Simulation summary

PBEsol on r²SCAN+rVV10 geometries run on slab model of the monoclinic ZrO2 (-111) surface (P21/c, free-standing, 6 cation layers), 2 substitutional La (Zr site, second cation layer) and 1 V_O per 44 Å² supercell, clean slab (remark: the same calculation in r2SCAN+rVV10 missed its lab check; includes a move of the O vacancy to the surface) finished: segregation energy relative to the film center (negative if favorable) = -0.390 eV per La